{"formula": "periclase (magnesium monoxide)", "case": "C–vacancy pair moving on the O sublattice, path: the lowest for long-range travel, charge -2", "xc": "DFT (r2SCAN)", "remark": "not checked against measurements", "migration barrier E_m [eV]": 4.70}
{"formula": "MoP (molybdenum monophosphide)", "sg": "P-6m2, hexagonal", "case": "vacancy-mediated Zn diffusion, on P's site, paired with a vacancy of P", "xc": "optB86b-vdW on r2SCAN geometries", "remark": "not checked against measurements; activation energies built on it missed their lab check", "migration barrier within the (001) plane [eV]": 1.92, "upper bound on the barrier to 3D long-range migration, E_m [eV]": 4.51, "highest saddle-point energy for solute jumps, relative to the most stable solute–vacancy pair [eV]": 1.34}
{"formula": "diffusion of the interstitial F along the Σ11 (113)[1-10] symmetric tilt grain boundary in fluorite NiSi2", "xc": "RPBE", "remark": "not checked against measurements; some host atoms leave their sites in the lowest form", "E_m along [1-10] [eV]": 1.66, "E_m along [33-2] [eV]": 2.02, "minimum migration barrier over directions, relative to the bulk value [eV]": 0.76, "migration barrier in the easiest direction minus the bulk's, plus the segregation energy [eV]": -1.48}
{"formula": "Ti3SiC2 (titanium carbosilicide)", "sg": "P63/mmc, hexagonal", "case": "vacancy-mediated Bi diffusion, on Si's site, paired with a vacancy of Si", "xc": "RPBE on r2SCAN geometries", "remark": "not checked against measurements; activation energies built on it missed their lab check", "migration barrier within the (001) plane [eV]": 0.73, "highest saddle-point energy for solute jumps, relative to the most stable solute–vacancy pair [eV]": 0.73}
{"formula": "HfC (hafnium(IV) carbide)", "sg": "Fm-3m, cubic", "case": "vacancy-mediated Ge diffusion, on Hf's site, paired with a vacancy of Hf", "xc": "PBEsol on r2SCAN geometries", "remark": "not checked against measurements; activation energies built on it missed their lab check", "migration energy for three-dimensional diffusion [eV]": 5.74, "highest saddle-point energy for solute jumps, relative to the most stable solute–vacancy pair [eV]": 2.49}
{"formula": "Nb4N3", "sg": "I4/mmm", "case": "Zr migration by the vacancy mechanism, on Nb's site, paired with a vacancy of Nb", "xc": "PBEsol on r2SCAN geometries", "remark": "not checked against measurements; activation energies built on it missed their lab check", "migration barrier within the (001) plane [eV]": 3.89, "upper bound on the barrier to 3D long-range migration, E_m [eV]": 4.58, "highest saddle-point energy for solute jumps, relative to the most stable solute–vacancy pair [eV]": 2.94}
{"formula": "NbSi2 (niobium disilicide)", "sg": "P6222, hexagonal", "case": "vacancy-mediated Cr diffusion, on Nb's site, paired with a vacancy of Nb", "xc": "RPBE on r2SCAN geometries", "remark": "not checked against measurements; an upper bound; activation energies built on it missed their lab check", "E_m along [010] [eV]": 4.71, "upper bound on the barrier to 3D long-range migration, E_m [eV]": 4.76, "highest saddle-point energy for solute jumps, relative to the most stable solute–vacancy pair [eV]": 4.59}
{"formula": "TaN (tantalum(III) nitride)", "sg": "P-62m, hexagonal", "case": "vacancy-mediated Li diffusion, on Ta's site, paired with a vacancy of Ta", "xc": "RPBE on r2SCAN geometries", "remark": "not checked against measurements; a structure wasn't relaxed in its final electronic state; activation energies built on it missed their lab check", "migration barrier within the (001) plane [eV]": 3.84, "upper bound on the barrier to 3D long-range migration, E_m [eV]": 4.37, "highest saddle-point energy for solute jumps, relative to the most stable solute–vacancy pair [eV]": 1.14}
{"formula": "TiAlN2", "sg": "I41/amd, tetragonal", "case": "migration of the Re interstitial, an ordered alloy", "xc": "PBEsol on r2SCAN geometries", "remark": "not checked against measurements", "migration energy for three-dimensional diffusion [eV]": 1.43, "formation energy of the highest transition state for Re migration, referenced to bulk Re [eV]": 12.45}
{"formula": "Ag (metallic silver)", "sg": "Fm-3m, cubic", "case": "vacancy-mediated Be diffusion, on Ag's site, paired with a vacancy of Ag", "xc": "PBEsol on r2SCAN geometries", "remark": "not checked against measurements", "migration energy for three-dimensional diffusion [eV]": 0.38, "highest saddle-point energy for solute jumps, relative to the most stable solute–vacancy pair [eV]": 0.38, "E_b(solute–vacancy), with E_b > 0 for attraction [eV]": -0.02}
{"formula": "bixbyite scandium(III) oxide", "case": "Mg–vacancy pair moving on the Sc sublattice, path: the lowest for long-range travel, charge -4", "xc": "hybrid DFT (HSE06)", "remark": "the pair may not be bound; not checked against measurements", "migration barrier E_m [eV]": 2.42}
{"formula": "IrSi (iridium monosilicide)", "sg": "Pnma, orthorhombic", "case": "migration of the vanadium interstitial, axes b < a < c", "xc": "optB86b-vdW on r2SCAN geometries", "remark": "not checked against measurements", "migration energy for three-dimensional diffusion [eV]": 1.67, "formation energy of the highest transition state for V migration, referenced to bulk V [eV]": 3.12}